Computed values

| Formula | Symmetry | System | Theory | Remark | Result |
|---|---|---|---|---|---|
| gas-phase reaction ZnH2 + H2O → ZnH(OH) + H2 | - | - | PBE0-D3(BJ) | not checked against measurements | reaction enthalpy ΔHr at T = 298 K -32.1 kJ mol⁻¹; ΔS_rxn at 298 K and 1 bar -8 J/(mol K) |
| polar orthorhombic (Pca21) Hf0.5Zr0.5O2 with Al on 6.25% of the cation sites, Y on 6.25% of the cation sites and compensating vacancies on 3.12% of the O sites | - | stress-free, one quasi-random Hf14Zr14Al2Y2O62 cell, single domain, axis 1 the long one and 3 along the polarization as counted from fluorite | HSE06 | not checked against measurements | C44 58 GPa; C55 46 GPa; C66 83 GPa |
| gas-phase DEA reaction GeCl2(NH2) + e⁻ → GeCl(NH2)⁻ + Cl | - | - | r2SCAN-D4//ωB97X-D3(BJ) | not checked against measurements | minimum energy thermochemically required for the reaction at 0 K 1.54 eV |
| a-InGaO (In:Ga = 1:5) | - | O atom (bonded to 1 In and 2 Ga; 2.92 Å from the defect) at an O vacancy (charge 0; the missing O was bonded to 3 Ga; nearest metals Ga at 1.5 Å, Ga at 1.6 Å, Ga at 2.3 Å, In at 3.1 Å and Ga at 3.4 Å) | r²SCAN | not checked against measurements; a learned potential made the glass; with the core hole its sign may differ | ΔEB(O 1s, initial state) with respect to the pristine-film O average -0.48 eV; defect-induced initial-state shift in the O 1s binding energy of the same atom 0.10 eV |
| SnO2 (P42/mnm) with Hf on 3.12% of the Sn sites (8.6×10²⁰ cm⁻³) | - | periodic array of neutral dopants, at the undoped r2SCAN lattice, no spin-orbit coupling | HSE06 on r2SCAN geometries | this method missed its lab check | calculated doping-induced band gap change between the host-like band edges 0.115 eV |
| gaseous Mo(NCMe)⁺ | - | rearranged, cation of: (acetonitrile)molybdenum | ωB97M-V//ωB97X-D3(BJ) | - | multiplicity of the electronic ground state 6 |
| bare (111) face of copper | - | reaction HfCp2Cl2 → Hf(C5H5)Cl2* + C5H5* (HfCp2Cl2 = dichlorobis(cyclopentadienyl)hafnium), surface cell area 0.88 nm² | r2SCAN+rVV10 | crowded by its periodic images; the saddle covers only part of the step | Hf-C interatomic distance at the TS geometry (min. of 5 bonds broken in the reaction) 2.76 angstrom; longest hafnium–carbon distance in the transition state among the 5 such bonds broken in the reaction 4.76 angstrom; lower limit of the transition-state imaginary frequency 39 cm-1 |
| gaseous C3F8⁺ | - | doublet, cation of: octafluoropropane | ωB97X-D3(BJ) | - | lowest spin population on an individual carbon atom from Hirshfeld analysis 0.05; maximum Hirshfeld atomic spin population for C 0.26 |
| monoclinic HfO2 | P21/c | S on O's site, on the O site with 3 Hf neighbours at a mean 2.08 Å, net spin 0 μB at charge +8 and 1 μB at charge +7 | HISS | it has rearranged away from the named sites; the same atoms are lower as another defect; one charge is never the lowest (negative U); an unsure charge correction; such values missed their lab check | reorganization energy in charge state +8, from the optimized geometry of charge state +7 3.30 eV; reorganization energy in charge state +7, from the optimized geometry of charge state +8 2.74 eV |
| the gas-phase reaction Mg(NH2)2 → Mg(NH2) + NH2 | - | - | a collision-limit estimate on ωB97M(2)//PBE0-D3(BJ) | not checked against measurements | log10 of an upper bound on the high-pressure rate constant in s⁻¹ at 200 °C -20.3; log10 of an upper bound on the high-pressure rate constant in s⁻¹ at 300 °C -13.7; log10 of an upper bound on the high-pressure rate constant in s⁻¹ at 400 °C -9.1 |
| SiC | P63mc, no. 186 | substitutional Al on the C site at the (4,4) quadruple Shockley stacking fault on the (0001) plane, charge state -1 in 4H, measured from its bulk cubic site on whichever side of the polar fault is lower in energy, Zhdanov numbers listed towards the Si-terminated face | HSE06 on r2SCAN geometries (VASP) | not checked against measurements; uncertain by about 0.01 eV from the potential step across the fault | E_seg (hexagonal stacking, 0.9 Å from the fault midplane toward the cation face) 0.107 eV; site energy E_site in cubic (ABC) stacking at a distance of 1.6 Å from the central plane of the fault in the anion-face direction 0.079 eV |
| intermetallic CaPt5 | P6/mmm, no. 191 | r2SCAN-relaxed structure | PBEsol + Boltzmann transport with a constant mean free path | not checked against measurements | orbital MR (B ⊥ I, Bλ = 100 T nm, three-axis average) 2.5 %; orbital MR (B ⊥ I, Bλ = 1000 T nm, three-axis average) 52 %; longitudinal orbital magnetoresistance Δρ/ρ at Bℓ = 100 T nm, averaged over three axes 0.91 %; longitudinal orbital magnetoresistance Δρ/ρ at Bℓ = 1000 T nm, averaged over three axes 13 % |
| Cu2O(100) with 5.6 bridging OH/nm² (model of native copper oxide) | - | reaction [C2H3O2]* + MoCl5 → Cl* + [C2H3O2]MoCl4* at a full inhibitor layer of acetic acid (bound by AcOH + OH* → C2H3O2* + H2O; 5.6 per nm²), surface cell area 1.43 nm² | HSE06-D3(BJ)//r2SCAN+rVV10 | not checked against measurements; its electronic state is in doubt; the top may be a constrained point on the way into the layer | transition-state energy relative to the separated reactants -0.07 eV |
| diamond cubic Si | Fd-3m | Cu on Si's site, net spin 0 μB at charge -1 and 1 μB at charge -2 | HISS | the spin is unsure; a lower electronic state was found; such values missed their lab check | FWHM at 0 K of the luminescence from electron capture by a centre of charge -1 0.10 eV |
| bare (001) surface of C54-TiSi2 | - | surface Ti atom (bonded to 2 H and 8 Si, and to C of the adsorbate; level with the adsorbate-free surface's top heavy atom) beside reacted Sn(NMe2)4 (split into C2H6NSn (on Si and Ti), 2 × C2H6N (on Ti) and C2H6N (on Si)), θ = 0.64 nm⁻² | r2SCAN ΔSCF on r2SCAN+rVV10 geometries | its lab check passed, but had no case like this; the thin slab distorts; the surface is metastable, as it has a lower form; other products may be lower | Ti 2p3/2 CLS relative to the substrate component 0.50 eV; Ti 2p3/2 XPS shift due to initial-state effects, measured from the substrate's own peak 0.86 eV; final-state relaxation term in BE(Ti 2p3/2) − BE(substrate Ti 2p3/2) -0.36 eV |
| alpha-cristobalite SiO2 (101) surface carrying 4.9 × 10¹⁴ single silanols/cm² | - | band of the O-H stretch of OH bonded to Si (3 modes per cell) at the reacting site before the step O-H* + Hf(OMe)4 → O-Hf(OMe)3* + MeOH, 1.6 nm² surface cell | PBEsol | - | average length of the stretching bonds 0.979 angstrom |